{"compound": "Ta3Ni3SiB2", "space_group": "P-62m", "method": "DFT-r2SCAN", "formation enthalpy [eV per atom]": -0.60}
{"compound": "monoclinic Ba2SiS4 (barium orthothiosilicate)", "space_group": "P2_1/m, No. 11", "method": "DFT-r2SCAN", "formation enthalpy [eV per atom]": -1.90}
{"compound": "tetragonal ScNiGe", "space_group": "I4/mmm, No. 139", "method": "DFT-PBE", "formation enthalpy [eV per atom]": -0.47}
{"compound": "tetragonal PrZrAs", "space_group": "I4/mmm, No. 139", "method": "r2SCAN+rVV10", "formation enthalpy [eV per atom]": -1.14}